{"compound": "MgCaSrAs2", "space_group": "Cmc2_1", "method": "r2SCAN+rVV10", "remark": "without LO-TO splitting", "top zone-centre optical mode [1/cm]": 304}
{"compound": "anticotunnite dilithium sulfide", "system": "at 300 K", "method": "r²SCAN", "size of cubic forces relative to harmonic forces in per cent for classical thermal motion": 22, "4ph percentage of the scattering rate of heat-carrying modes": 27, "percentage contribution of tunneling to thermal conductivity": 28}
{"compound": "BeHgSe2", "space_group": "I-42d", "system": "conduction electrons", "method": "HSE06 + spin-orbit coupling", "S at carrier concentration 1e+18 cm⁻³ and T = 300 K [μV K⁻¹]": -259, "S at carrier concentration 1e+19 cm⁻³ and T = 300 K [μV K⁻¹]": -98, "S at carrier concentration 1e+20 cm⁻³ and T = 300 K [μV K⁻¹]": -27}
{"compound": "Ru3PrB2", "space_group": "P6/mmm", "method": "r²SCAN", "bulk resistivity at room temperature [uOhm cm]": 35.0}
{"compound": "gamma-calcium orthosilicate", "method": "r²SCAN", "low-frequency dielectric constant": 7.6}
{"compound": "Ca2Pd3O8", "space_group": "C2/m", "system": "at 300 K", "method": "r²SCAN", "frequency at 50% cumulative lattice thermal conductivity [1/cm]": 72, "frequency at 90% cumulative lattice thermal conductivity [1/cm]": 183}
{"compound": "ordered Ba0.8Ca0.2Te", "space_group": "R-3m", "method": "r2SCAN+rVV10", "max. phonon frequency [1/cm]": 194, "frequency of the highest longitudinal optical (LO) mode at the Γ point [1/cm]": 194, "average phonon wavenumber [1/cm]": 89, "θ_D (from mean phonon frequency) [K]": 171, "largest phonon DOS gap [1/cm]": 0, "phonon zero-point energy E_ZP [meV atom⁻¹]": 16.6}
{"compound": "C4H6N11NaO2", "space_group": "C2/c", "system": "hole carriers", "method": "HSE06 + spin-orbit coupling", "S at carrier concentration 1e+18 cm⁻³ and T = 300 K [μV K⁻¹]": 628, "S at carrier concentration 1e+19 cm⁻³ and T = 300 K [μV K⁻¹]": 430, "S at carrier concentration 1e+20 cm⁻³ and T = 300 K [μV K⁻¹]": 238, "S at carrier concentration 1e+21 cm⁻³ and T = 300 K [μV K⁻¹]": 72}
{"compound": "Ag6SiO8S", "space_group": "I4_1/amd", "method": "r2SCAN + spin-orbit coupling", "remark": "The undoped crystal's own electrons and holes change the coefficient by 10 μV/K or more up to 10¹⁹ per cm³ at 300 K, up to 10²⁰ at 600 K and up to 10²⁰ at 900 K, and the second set's often at heavier doping and lower temperature too. Those values, of which some even have their sign reversed, hang on the gap, and on giving electrons and holes the same relaxation time. r2SCAN usually makes a gap too narrow. HSE06 gives these bands a gap of 0.90 eV", "conductivity-to-relaxation-time ratio (undoped, a direction, 300 K) [×10¹⁸ per Ω m s]": 0.22, "conductivity-to-relaxation-time ratio (undoped, a direction, 600 K) [×10¹⁸ per Ω m s]": 1.3, "conductivity-to-relaxation-time ratio (undoped, a direction, 900 K) [×10¹⁸ per Ω m s]": 3.0, "intrinsic σ/τ along c at 300 K [×10¹⁸ per Ω m s]": 0.27, "intrinsic σ/τ along c at 600 K [×10¹⁸ per Ω m s]": 1.7, "intrinsic σ/τ along c at 900 K [×10¹⁸ per Ω m s]": 4.0}
{"compound": "Cd4BeTe5", "space_group": "I-4", "system": "holes", "method": "HSE06 + spin-orbit coupling", "S at carrier concentration 1e+18 cm⁻³ and T = 600 K [μV K⁻¹]": 560, "S at carrier concentration 1e+19 cm⁻³ and T = 600 K [μV K⁻¹]": 364, "S at carrier concentration 1e+20 cm⁻³ and T = 600 K [μV K⁻¹]": 180, "S at carrier concentration 1e+21 cm⁻³ and T = 600 K [μV K⁻¹]": 59}
{"compound": "SnPr2S5", "space_group": "Pbam", "method": "r²SCAN", "average Pr vibrational frequency ω_av [1/cm]": 109, "average Sn vibrational frequency ω_av [1/cm]": 131, "average S vibrational frequency ω_av [1/cm]": 228}
{"compound": "double perovskite TaGaCa2O6", "system": "at 300 K", "method": "r²SCAN", "frequency at 50% cumulative lattice thermal conductivity [1/cm]": 78, "frequency at 90% cumulative lattice thermal conductivity [1/cm]": 250}
{"compound": "PtSi", "space_group": "I4/mcm", "method": "r²SCAN", "phonon cutoff energy [meV]": 57}
{"compound": "ordered In0.125Ga0.875N", "space_group": "Cm", "method": "r²SCAN", "remark": "signs depend on the cell's orientation", "piezoelectric coefficient e11 [C m⁻²]": 0.80, "piezoelectric coefficient e12 [C m⁻²]": -0.44, "piezoelectric coefficient e13 [C m⁻²]": -0.43, "piezoelectric coefficient e15 [C m⁻²]": 0.01, "piezoelectric coefficient e24 [C m⁻²]": 0.16, "piezoelectric coefficient e26 [C m⁻²]": -0.30}
{"compound": "CaP2", "space_group": "P2_1/c", "method": "r2SCAN + spin-orbit coupling", "remark": "The undoped crystal's own electrons and holes change the coefficient by 10 μV/K or more up to 10¹⁸ per cm³ at 900 K, and the second set's often at heavier doping and lower temperature too. Those values hang on the gap, and on giving electrons and holes the same relaxation time. r2SCAN usually makes a gap too narrow. HSE06 gives these bands a gap of 1.52 eV", "intrinsic carrier concentration at 600 K [per cm³]": 3e+15, "intrinsic carrier concentration at 900 K [per cm³]": 2.2e+17}
{"compound": "Y3Mg2VS8", "space_group": "R-3m", "method": "r²SCAN", "max. phonon frequency [1/cm]": 390, "frequency of the highest longitudinal optical (LO) mode at the Γ point [1/cm]": 389, "average phonon wavenumber [1/cm]": 212, "θ_D (from mean phonon frequency) [K]": 406, "largest phonon DOS gap [1/cm]": 0, "phonon zero-point energy E_ZP [meV atom⁻¹]": 39.4}